Within ωB97X-D3(BJ), an intermediate of the gas-phase protolysis Ti(N(CH3)2)2Cl2 + N2H4 → Ti(N(CH3)2)2(NH2NH)Cl + HCl (singlet, whose only reacting bonds are the old H-N and the new Ti-N) is found to have a titanium–chlorine distance for the bond that the reaction cleaves of 4.03 Å, a Mayer bond index of the Ti-Cl bond that the reaction cleaves of 0.00, a hydrogen–nitrogen distance for the bond that the reaction cleaves of 1.06 Å, a Mayer bond index of the H-N bond that the reaction cleaves of 0.82, a d(Ti–N) for the bond formed by the reaction of 2.10 Å and a MBO of the Ti–N bond that forms in the reaction of 1.06.
Within LAK on r2SCAN geometries, an O atom (bonded to 4 In; 3.58 Å from the defect) at an O vacancy holding one H (charge -1; as H on metal; the missing O was bonded to 4 In; nearest metals In at 1.8 Å, In at 2.1 Å, In at 2.5 Å, In at 2.5 Å and Ga at 3.4 Å) in amorphous In-Ga-Zn-O (In:Ga:Zn = 4:1:1) (remark: such values missed their lab check; a learned potential made the glass; it may ionize in a larger cell; metals trap two of the electrons, and in HSE06 such forms are almost never as stable as charge +1) is found to have an oxygen-17 quadrupolar coupling C_Q of 1.94 MHz.
Within HISS + transition-state theory with r2SCAN prefactors, interstitial H in amorphous In-Ga-Zn oxide (In:Ga:Zn = 1:1:4) (156-atom sample no. 4) (remark: a learned potential made the glass; the activation energy is too high, to judge by measurements) is found to have a diffusion activation energy of the defect (charge state +1, 100–400 °C) of 1.09 eV and a log D0 (base 10, D0 in cm²/s) from the Arrhenius relation D = D0 exp(-Ea/kT), q = +1, 100 to 400 °C of -1.7.
B/Cu(110) (single adatom) was studied in PBEsol (remark: not checked against measurements; the adatom is metastable, as it's lower once it enters or rearranges the surface), where its adsorption energy relative to the free atom (negative = bound) equals -5.691 eV.
Within HSE06 on r2SCAN geometries, a Ga atom (bonded to 5 O; 3.49 Å from the defect) at an O vacancy with one H 3.6 Å away (charge -1; as H on metal; the missing O was bonded to 2 In and 1 Zn; the metals nearest to the vacant site are In at 1.6 Å, In at 2.1 Å, In at 2.2 Å, Zn at 2.6 Å and Zn at 3.1 Å) in amorphous In-Ga-Zn-O (In:Ga:Zn = 3:1:1) (remark: such values missed their lab check; a learned potential made the glass; it may ionize in a larger cell; metals trap two of the electrons, and in HSE06 such forms are almost never as stable as charge +1; the sign means little, as η is near 1) is found to have a gallium-71 quadrupolar coupling C_Q of 23.2 MHz.
Within RPBE ΔSCF on r2SCAN+rVV10 geometries, an N atom (in C6H18N3Sn; bonded to 2 C and Sn, and to Al of the surface; one of 2 alike) of reacted Sn(NMe2)4 (split into C6H18N3Sn (on Al) and C2H6N (on Al)) on Al(111) (clean surface) (0.91 nm⁻² coverage) (remark: its lab check passed, but had no case like this; other products may be lower) is found to have a binding energy of the N 1s photoemission line (zero at the Fermi level, calibrated using one measured line) of 398.10 eV.
(CH₃)₃CNH₂ on Me-amd-precovered Ir(111) (2.5 Me-amd/nm²) (1.61 nm² cell, Me-amd: N,N'-dimethylacetamidinate) was studied in RPBE//rev-vdW-DF2 (remark: the same calculation in rev-vdW-DF2 missed its lab check on clean surfaces; the clean surface's cell may differ in width), where its change in adsorption energy relative to the clean surface (positive = weaker binding) equals 1.31 eV.
Within ωB97M-V/SMD//B3LYP-D4, F⁻ attack on a Ge(OGeH₃)₂(OH)-OGeH₃ cluster representing GeO₂ with Ge–O bond rupture in aqueous medium (1 M etchant, 3 more waters treated explicitly, associative channel, distinct from the lowest-lying path found) (remark: this method missed its lab check) is found to have a free energy of activation ΔG_act (25 °C, max. rise from reactants or any prior minimum) of 76.5 kJ/mol.
Within HSE06, Ta on Hf's site next to interstitial H in HfZrO4 (space group Pc) (net spin 0 μB at charge +2 and 1 μB at charge +1) (remark: one charge is never the lowest (negative U); the pair isn't bound at some charges; such energies were too low in their lab check) is found to have an Eem for electron capture at q = +2 (vertical, if radiative) of 0.30 eV and a vertical absorption energy for exciting an electron from the defect at charge +1 to the conduction band of 2.10 eV.
a bilayer of GaSe-type GaInTe2 (Te-In-Ga-Te from the bottom) on GaSe-type GaInTe2 (Te-Ga-In-Te from the bottom) in AbbA AccA stacking (site order: bottom to top, uppercase = anion) was studied in HSE06-D3(BJ) on r2SCAN+rVV10 geometries (remark: not checked against measurements; sensitive to the layer spacing, which this method didn't relax), where its energy relative to AbbA BaaB stacking equals 154.11 meV per unit cell.
Within ωB97M-V/SMD//B3LYP-D4 with 12 explicit outer waters, the aqueous equilibrium [Pb(C2H3O2)(H2O)3]⁺ ⇌ [Pb(C2H3O2)(OH)(H2O)] + H2O + H⁺ (ligand, in any protonation state: acetate) (remark: this method missed its lab check; the method's mean absolute error on like measurements is 1.6 log units) is found to have an acid dissociation exponent at 25 °C of 7.6 and a standard-state reaction Gibbs free energy (25 °C) of 43.4 kJ/mol.
CH₃CH(CH₃)OH* → CH₃CH(CH₃)O* + H* on Mo(110) precovered with 8.0 Cl/nm² (supercell area of 1.12 nm²) was studied in optB88-vdW//rev-vdW-DF2 (remark: the same calculation in rev-vdW-DF2 missed its lab check on clean surfaces' barriers; the layer rearranges into a higher form than its reference, and a lower one may exist), where its activation energy (Ea) relative to the adsorbed reactant state equals 0.80 eV.
Within r2SCAN, a Ga atom (bonded to 5 O; 2.45 Å from the defect) at interstitial H (charge +1; as a hydroxyl; nearest metals Ga at 2.3 Å, Ga at 2.5 Å, In at 2.8 Å, Ga at 2.8 Å and In at 3.3 Å) in amorphous ternary oxide containing indium and gallium in a mole ratio of 1 to 5 (remark: not checked against measurements; a learned potential made the glass; includes a lasting rearrangement of the glass; without the cell's charged background, about 0.2 eV higher per unit of positive charge; with the core hole its sign may differ) is found to have an initial-state ΔBE(Ga 1s) vs. the Ga mean in the defect-free film of 0.11 eV and a Ga 1s binding energy shift in the initial-state approximation, relative to the same atom without the defect of -0.08 eV.
Ag on the Si site (Ag_Si) in 4H-silicon carbide (space group P6₃mc) (polytype: 4H, defect charge: 0, total spin: 3/2, Si site: hexagonal, approx. defect point group: C3v) was studied in r2SCAN on HSE06 geometries, where its total spin-up minus spin-down population of the Ag atoms equals 0.46 electrons, its total spin-up minus spin-down population of the C atoms equals 2.35 electrons and its total spin-up minus spin-down population of the Si atoms equals 0.18 electrons.
SiH2F2 adsorbed on Si/Ti-terminated Ti5Si3(0001) was studied in detailed balance with unit sticking on optB88-vdW//rev-vdW-DF2 (remark: the same calculation in rev-vdW-DF2 missed its lab check on binding energies; the program warned about an electronic state), where its common logarithm of the desorption rate coefficient k_des in s⁻¹ at 200 °C equals -6.2, its common logarithm of the desorption rate coefficient k_des in s⁻¹ at 300 °C equals -2.1 and its common logarithm of the desorption rate coefficient k_des in s⁻¹ at 400 °C equals 0.7.
Within r2SCAN, the Sn–C complex (Sn_Hf–C_O) in monoclinic hafnia (O site, CN = 3 (Hf), d_avg = 2.08 Å, M = 0 μB (q = +2), 1 μB (q = +1), metastable at q = +2) (remark: a lower electronic state was found; one charge is never the lowest (negative U); such values missed their lab check) is found to have a PL FWHM (0 K, electron capture, initial charge +2) of 0.56 eV.